## BaRuAsF in P4/nmm
hybrid DFT (HSE06) results
computed band gap: 0.00 eV

## Ni2Pt in Fmm2, No. 42
DFT (r2SCAN) results
computed band gap: 0.00 eV

## Ca2CrN3 in P-1, No. 2
GW (G₀W₀@r2SCAN) results
computed band gap: 1.79 eV

## Ca2Sb2O6(O2) in P-1, No. 2
hybrid DFT (HSE06) results
computed band gap: 4.54 eV

## MgZn2Br6 in C2/c, No. 15
hybrid DFT (HSE06) results
computed band gap: 4.28 eV

## Ni5SnAs2 in Immm, No. 71
hybrid DFT (HSE06) results
computed band gap: 0.00 eV

## Ba2Pt2Zn in Immm, No. 71
DFT (r2SCAN) results
computed band gap: 0.00 eV

## Na3Sb(BO3)(PO4) in P21/m, No. 11
DFT (r2SCAN) results
computed band gap: 4.05 eV

## K2NpIr3O12 in R-3m
hybrid DFT (HSE06) results
computed band gap: 0.00 eV

## C4H12N2O10P2V2 in P21/c, No. 14
r2SCAN+U+rVV10 results
computed band gap: 2.25 eV

## C7H5NSSe in P21/c, No. 14
hybrid DFT (HSE06) results
computed band gap: 3.24 eV

## YMgSi in P-62m
DFT (r2SCAN) results
computed band gap: 0.00 eV

## C14H24Br3CoN4 in P-1
hybrid DFT (HSE06) results
computed band gap: 2.45 eV

## UMoO6 in P21/c, No. 14
hybrid DFT (HSE06) results
computed band gap: 4.17 eV

## C10H22Cl4N2Pt in P21/c, No. 14
hybrid DFT (HSE06) results
computed band gap: 3.92 eV

## NaBaP in P-62m
hybrid DFT (HSE06) results
computed band gap: 1.55 eV

## KNiRhF6 in Imma, No. 74
hybrid DFT (HSE06) results
computed band gap: 3.67 eV

## In2SnS4 in Pnma, No. 62
hybrid DFT (HSE06) results
computed band gap: 1.34 eV

## InPaBr6 in C2/m, No. 12
hybrid DFT (HSE06) results
computed band gap: 2.41 eV

## Cm(OH)2Br in P21/m
hybrid DFT (HSE06) results
computed band gap: 5.48 eV

## C17H16N2O5 in Cc, No. 9
hybrid DFT (HSE06) results
computed band gap: 2.49 eV

## LaHAt2 in P63/mmc
hybrid DFT (HSE06) results
computed band gap: 3.51 eV

## C16H18ClNO2S in P-1, No. 2
hybrid DFT (HSE06) results
computed band gap: 4.71 eV

## Ge2Sb2S5 in P-3m1, No. 164
hybrid DFT (HSE06) results
computed band gap: 0.00 eV